Calculated properties

DFT (PBEsol) predicts that orthorhombic yttrium cobalt silicide (YCoSi2) [Cmcm] has a cell length a of 3.9841 Å, a b-axis length of 16.0713 Å and a cell length c of 3.9466 Å.
HSE06 on r2SCAN geometries predicts that a Zn atom (bonded to 5 O; 2.82 Å from the defect) at an O vacancy holding one H (charge -1; as H on metal; the missing O was bonded to 2 Ga and 1 Zn; nearest metals Ga at 1.5 Å, Ga at 1.6 Å, Zn at 2.0 Å, Ga at 3.5 Å and Zn at 3.5 Å) in amorphous mixed oxide of indium, gallium and zinc in the atomic proportions 1:3:2 (remark: such values missed their lab check; a learned potential made the glass; metals trap two of the electrons, and in HSE06 such forms are almost never as stable as charge +1) has a ⁶⁷Zn quadrupole coupling constant (C_Q) of -25.4 MHz.
PW6B95-D3(BJ)//ωB97X-D3(BJ) gives gaseous Mo(SiBrF2)Br3 (remark: the singlet is spin-contaminated, so the true gap may be twice this) a singlet–triplet gap (ES − ET) of 31.5 kJ mol⁻¹.
ωB97M-V//r2SCAN+rVV10 predicts that hexafluoroacetylacetone (enol) adsorbed on hydroxylated monoclinic HfO2(001), with 7.6 bridging OH per nm² (0.95 intact molecules per nm²) (remark: not checked against measurements; at best metastable, as a reacted form is lower in r2SCAN+rVV10) has an energy of adsorption, negative when adsorption is favorable of -1.41 eV.
HSE06 ΔSCF on r2SCAN+rVV10 geometries predicts that an O atom (bonded to H and C, and to Si of the surface) of intact adsorbed MeOH on bare (10-10) β-Si3N4 (at a coverage of 0.76/nm²) (remark: not checked against measurements) has an O 1s core-level shift relative to O bonded to H and C in gas-phase methanol of 3.14 eV.
HSE06 on r2SCAN geometries gives an O atom (neighbours Ga at 1.83 Å (which has 4 O), In at 2.16 Å (5 O), In at 2.33 Å (6 O), In at 2.44 Å (5 O); 3.4 Å from the defect) at an O vacancy with one H 2.1 Å away (charge 0; as H on metal; the missing O was bonded to 2 In and 1 Zn; the metals nearest to the vacant site are In at 2.1 Å, In at 2.1 Å, Zn at 2.4 Å, Zn at 3.6 Å and Zn at 3.6 Å) in amorphous InGaZnO4 of low density (5.53 g/cm³) (remark: not checked against measurements; a learned potential made the glass; the structure isn't a minimum in HSE06; it may ionize in a larger cell; this form is never the stable one in HSE06) an A_iso(¹⁷O) of -47.4 MHz, an oxygen-17 principal hyperfine parameter A of smallest magnitude of -41.8 MHz, an intermediate-magnitude principal value of the ¹⁷O hyperfine tensor of -42.0 MHz and a largest-magnitude principal value of the ¹⁷O hyperfine tensor of -58.4 MHz.
r2SCAN+rVV10//rev-vdW-DF2 gives the reaction Ru(cymene)(chd)* → Ru(cyclo[CH2CHCHCHCHCH])(cymene)* + H* on Ru(10-15) (chd: 1,3-cyclohexadiene, cymene: p-cymene) (remark: the same calculation in rev-vdW-DF2 missed its lab check; an adsorbate's ring lies on the surface, and has nearly left its metal) a barrier height from the adsorbed reactant to the transition state of 0.05 eV.
LAK on r2SCAN geometries gives an O atom (bonded to 1 In and 3 Zn; 3.89 Å from the defect) at an O vacancy holding one H (charge -1; as H on metal; the missing O was bonded to 4 In; nearest metals In at 1.5 Å, In at 2.1 Å, In at 2.2 Å, In at 2.5 Å and Zn at 3.7 Å) in amorphous mixed oxide of indium, gallium and zinc in the atomic proportions 5:1:6 (remark: such values missed their lab check; a learned potential made the glass; it may ionize in a larger cell; metals trap two of the electrons, and in HSE06 such forms are almost never as stable as charge +1) a nuclear quadrupole coupling constant C_Q of ¹⁷O of -1.84 MHz.
r2SCAN-D4/SMD//B3LYP-D4 with 12 explicit outer waters gives the loss of H⁺ from [Sn(C2H4NO2)(H2O)2]⁺ to give [Sn(C2H4NO2)(OH)(H2O)] in water (ligand, in any protonation state: glycinate) (remark: the same calculation in ωB97M-V/SMD missed its lab check; the method's mean absolute error on like measurements is 2.6 log units) a −log₁₀ Ka (T = 25 °C) of 1.2.
harmonic transition-state theory on rev-vdW-DF2 predicts that the reaction SiH3CH3* → SiH2CH3* + H* on Si-terminated TaSi2(10-12) precovered with 6.5 I per nm² (1.53 nm² cell) (remark: this method missed its lab check on clean surfaces' barriers; the barrier may be far too high, as the path may not begin at the reactant's lowest pose; the surface itself rearranges; the layer rearranges into a higher form than its reference, and a lower one may exist; the search may have missed a lower arrangement of the layer; the barrier may be far too high, as the top wasn't joined to the reactant; getting through the layer probably has a higher barrier; no saddle, as the path falls straight to the products) has a log10 of the reactive sticking coefficient at 300 °C, neglecting site blocking by the layer of -12.5.
optB88-vdW on rev-vdW-DF2 geometries predicts that an ordered monolayer of the phosphonic acid C7H9O3P (R-PO(OH)2 → RPO3H* + ½ H2, R = benzyl) on clean Al(111) single-crystal surface (2-molecule cell, 4.15 molecules/nm²) (remark: not checked against measurements; a thicker slab binds a little more weakly) has a reaction energy per molecule relative to the uncoated surface and gas-phase molecules (negative = favorable) of -3.10 eV.
r2SCAN+rVV10 gives the band of the O-H stretch of hydrogen-bonded OH bonded to two Al (the lower in wavenumber of 2 such; one mode per cell) at the reacting site after the step O-H* + HfCl4 → O-HfCl3* + HCl on amorphous Al2O3 with 7.2 OH per nm² (1.1 nm² cell) (remark: such values missed their lab check in r2SCAN+rVV10; one small patch, and a learned potential made the glass; other bonds also changed, which the equation doesn't show; the product may have lower forms; rough for a hydrogen-bonded group) a ν_anh (Morse estimate) of 2688 cm⁻¹.
HSE06-D3(BJ)//r2SCAN+rVV10 predicts that the reaction F* + H* → HF(g) (recombinative desorption) at facing atoms of two dimer rows (Ge-F and Ge-H) on otherwise H-passivated Si(001)-(2 × 1) surface (simulation box cross-sectional area: 2.36 nm2) (remark: r2SCAN+rVV10 missed its lab check on barriers; a state with two lone dangling bonds may have a lower, spin-polarized form) has an Ea of 2.17 eV, a transition-state energy relative to the adsorbed products of 0.34 eV and a largest energy rise from any state to any later state along the reaction coordinate, including product desorption of 2.17 eV.
PBEsol ΔSCF on r2SCAN+rVV10 geometries predicts that a surface Si atom (bonded to 3 Si, and to Si of the adsorbate; 1.9 Å below the adsorbate-free surface's top heavy atom) beside reacted SiCl2 (turned into Cl3Si (with Cl from the slab, on Si)) on Si(100)-(2×1), with one Cl on each dimer atom (coverage 0.85 per nm²) (remark: its lab check passed, but had no case like this; other products may be lower) has a Si 2p3/2 BE (vs. E_vac of the adsorbate-free surface, one-point calibration to experiment) of 105.15 eV and a silicon 2p3/2 core-electron binding energy shift (ΔCEBE) from the same level in the substrate of 0.14 eV.
r2SCAN meta-GGA gives a nitrogen vacancy next to a boron atom occupying an aluminum lattice site (V_N–B_Al) in 2H-AlN (charge +2, Cs symmetry, local vibrational mode: the highest of 2) a harmonic frequency of 961 cm⁻¹ and an ω_harm (defect B: ¹¹B → ¹⁰B) of 989 cm⁻¹.
PBEsol with a finer k-mesh on r2SCAN+rVV10 geometries gives a zero-bias MIM junction of FE Hf0.5Zr0.5O2(001) (Pca2_1) with Ti(0001) on both sides (8 cation planes thick, ordered alloy, hcp Ti strained to fit the film, abrupt single-domain model, polarization counted from cubic fluorite, polarized from bottom to top, with one O moved from the film's outermost layer into the electrode at the bottom interface, one per 79 Å², neutral cell) (remark: the same calculation in r2SCAN+rVV10 missed its lab check; the film became distorted at an interface) an energy with that O displaced into the electrode, relative to leaving it in place of 0.04 eV.
PBEsol on HSE06 geometries gives an oxygen vacancy next to a calcium atom occupying a zirconium lattice site (V_O–Ca_Zr) in monoclinic ZrO2 (charge -1, spin 1/2, on the O site with 3 Zr at a mean 2.09 Å, about C1 symmetry, nucleus: Zr with 6 O at 2.04 to 2.26 Å, with the most spin) (remark: hardly checked against measurements for such a metal; the orbital term is left out, and may be large; the isotropic part lacks core polarization) an axial hyperfine parameter b of ⁹¹Zr (defined by A∥ = a + 2b) of -15.6 MHz.
HSE06 ΔSCF on r2SCAN+rVV10 geometries predicts that a B atom (bonded to 3 Cl, and to O of the surface) of intact adsorbed BCl3 on hydroxylated MgO(111), with 13.1 bridging OH per nm² (coverage 1.09 per nm²) (remark: its lab check passed, but had no case like this; a bond of the surface opens) has a B 1s BE (vs. E_vac of the adsorbate-free surface, one-point calibration to experiment) of 195.29 eV.
one-shot HSE06 on r2SCAN+rVV10 orbitals and geometries gives a freestanding (110)-oriented rutile TiO2 (P42/mnm) film 6 cation layers thick (p(2×1), clean surfaces, 2 Sm on Ti sites plus 1 O vacancy per 38 Å², dopants one cation layer below the surface) (remark: not checked against measurements) a solution energy (taking up bixbyite Sm2O3 and giving off rutile TiO2) of 0.320 eV per Sm.
optB88-vdW//rev-vdW-DF2 gives (CH3)2NNH2* → CH3N(CH2)NH2* + H* on Mo(110) precovered with 1.7 C6H6/nm² (slab area 1.75 × 10⁻¹⁴ cm² per cell) (remark: the same calculation in rev-vdW-DF2 missed its lab check on clean surfaces' barriers) a barrier height from the adsorbed reactant to the transition state of 0.46 eV.
DD-PBE0 on HSE06 geometries gives an yttrium vacancy next to a silicon atom occupying an yttrium lattice site (V_Y–Si_Y) in C-type Y2O3 (charge -1, spin 1/2, on the Y site with 6 O at a mean 2.28 Å and the Y site with 6 O at a mean 2.28 Å, about C1 symmetry, nucleus: Y with 6 O at 2.20 to 2.55 Å, 2.21 Å from the atom with the most spin) (remark: this charge is never the stable one) a spin density integrated over the atom's Voronoi cell of -0.006 electrons.
LAK on r2SCAN geometries predicts that an In atom (bonded to 7 O at 2.06 to 2.52 Å) in non-crystalline In-Ga oxide of metal composition In:Ga = 2:1 (pristine, quenched model 7) (remark: such values missed their lab check, which had only other elements; a learned potential made the glass) has an indium-115 quadrupolar coupling C_Q of -165 MHz.
r2SCAN on r2SCAN+rVV10 geometries predicts that a C atom (bonded to 3 H and C) of intact adsorbed acetic acid on clean (111) surface of Cu2O (at a coverage of 0.81/nm²) (remark: another termination may be more stable; the surface is metastable, as it has a lower form; includes a rearrangement of the slab; less sure, as electrons probably drifted into a level that the hole pulls down) has a net Bader charge of the core-ionized carbon atom, core-hole charge included of -1.10 e and an extra electrons in the adsorbate's Bader volumes with the core hole relative to the ground state (overestimate of charge transfer) of 0.19.
rev-vdW-DF2 gives the surface reaction WO2Cl2_ad → WO2Cl_ad + Cl_ad on Si-terminated WSi2(112) (tetragonal phase) in the presence of 12.1 coadsorbed O per nm² (slab area 1.24 × 10⁻¹⁴ cm² per cell) (remark: this method missed its lab check on clean surfaces' barriers; the saddle has no imaginary mode on a rigid slab; the surface itself rearranges; the layer rearranges into a higher form than its reference, and a lower one may exist; may include a further rebuilding of the surface) a transition-state energy relative to the gas-phase reactant of 0.04 eV and a change in transition-state energy from the clean surface, with both energies relative to the gas of 2.23 eV.